{"compound": "PdSb2", "space_group": "Pa-3, no. 205", "measured": "band gap = 0 eV (a metal, no gap)", "method": "PW91", "calculated E_gap [eV]": 0.0}
{"compound": "Ru7B3", "space_group": "P63mc, no. 186", "system": "under biaxial strain of +1% in the (10-10) plane", "method": "r2SCAN meta-GGA", "density of states N(E) averaged over approximately E_F ± 0.4 eV [states/eV per atom]": 0.841, "strain-induced change in total energy [meV per atom]": 3.447, "average in-plane stress (σ_xx + σ_yy)/2 (tensile > 0) [GPa]": 4.802}